DFT-r2SCAN run on tetragonal Au₂Pd₄MnMgN₂ in #139 (remark: not the ground state; without LO-TO splitting) finished: highest phonon wavenumber at q = 0 (without LO–TO splitting) = 632 cm-1